Task: estimate the r2SCAN result for monoclinic Hg2Cd2Mg2TeS5 (C2).
Answer: enthalpy of formation -0.83 eV per atom

Q: What does MS1 give for Sr2ZnO2ClBr (I4mm)?
A: The enthalpy of formation is -2.29 eV per atom.

Q: What does HSE06 give for tetragonal TiAu3 intermetallic (I4/mmm)?
A: The enthalpy of formation is -0.25 eV per atom.

Q: What does SOGGA11 give for CsNa2SbS4 (I-42m) (remark: doubtful: it includes the strain energy of another functional's geometry)?
A: The enthalpy of formation is -0.61 eV per atom.

Task: estimate the vdW-DF-cx result for tetragonal rubidium tetrachlorozincate (I4/mmm).
Answer: enthalpy of formation -2.06 eV per atom

Q: What does PBEsol+D3 give for tetragonal Sn2CGe (I-42d) (remark: doubtful: it includes the strain energy of another functional's geometry)?
A: The enthalpy of formation is 0.51 eV per atom.

Q: What does LDA give for monoclinic yttrium indium scandium oxide Y2InSc3O6 (C2/m)?
A: The enthalpy of formation is -2.77 eV per atom.

Q: What does TPSS give for tetragonal magnesium copper phosphide MgCuP (P4/nmm) (remark: doubtful: it includes the strain energy of another functional's geometry)?
A: The enthalpy of formation is -0.44 eV per atom.

Task: estimate the rev-vdW-DF2 result for hexagonal ScMnPb intermetallic (P6_3/mmc) (remark: doubtful: it includes the strain energy of another functional's geometry).
Answer: enthalpy of formation -0.03 eV per atom

Task: estimate the PBEsol result for orthorhombic vanadium tungsten molybdenum silicide VWMo2Si8 (Pmmm).
Answer: enthalpy of formation -0.55 eV per atom

Q: What does MACE-MPA-0 (machine-learned potential) give for LiTlS (P3m1)?
A: The enthalpy of formation is -0.75 eV per atom.

Q: What does AM05 give for monoclinic lead cadmium telluride Pb3CdTe4 (C2/m) (remark: doubtful: it includes the strain energy of another functional's geometry)?
A: The enthalpy of formation is -0.34 eV per atom.